formula & case & method & remark & nearest molecule-to-surface O-O distance [Å] & z-position of the precursor Co relative to the top heavy atom of the undisturbed layer [Å] & q_Bader of the adsorbed molecule [e] \\
\hline
methylated amorphous SiO₂ as a model for SiOCH, with 2.8 Si–CH₃ nm⁻² and 1.4 OH nm⁻² & Co(CO)3(NO) adsorbed on a full inhibitor layer of (dimethylamino)trimethylsilane (bound by SiMe3(NMe2) + H* → SiC3H9* + C2H7N; 0.7 per nm²), lateral cell area: 1.45 nm² & r²SCAN+rVV10 & one patch of a glass that a learned potential made; the slab may have a lower form & 2.82 & -2.8 & -0.01 \\